Simulation summary

In-Zn-O in the amorphous phase (In:Zn at. ratio 5:1), In atom (bonded to 6 O; 3.67 Å from the defect) at an O vacancy (charge +2; the missing O was bonded to 3 In; nearest metals In at 2.3 Å, In at 2.5 Å, In at 3.2 Å, In at 3.6 Å and In at 3.7 Å) by LAK on r²SCAN geometries (remark: such values missed their lab check, which had only other elements; a learned potential made the glass; includes a lasting rearrangement of the glass) -> quadrupole coupling C_Q of ¹¹⁵In -274 MHz